Calculations on a chlorine atom occupying a selenium lattice site in KBiSeTe [R3m] (1 out of 7) with r2SCAN yield a theoretical widest gap near the Fermi level of 1.391 eV and a theoretical gap between filled and empty levels of 0.000 eV.

Calculations on an ultrathin sheet of WMoS2Te2 [Pm] (3-layer slab) with rVV10 (remark: doubtful) yield an ionization potential of 5.00 eV.

With HSE06, we obtain for the (11-20) facet of MnHgSe2 [R-3m] (thickness t = 8.4 Å) a density of states within about 0.2 eV of the Fermi level of 0.167 states/eV per atom, a spin polarisation near the Fermi level of 71.32 % and a largest spin moment on one atom of 3.950 μB.

With r2SCAN+rVV10, we obtain for an arsenic atom occupying a selenium lattice site (next to 3 Cu and 1 Mn) in Cu6MnWSe8 [P-4m2] (1 out of 16) a net spin moment of the cell of 5 μB and a largest spin moment on one atom of 3.542 μB.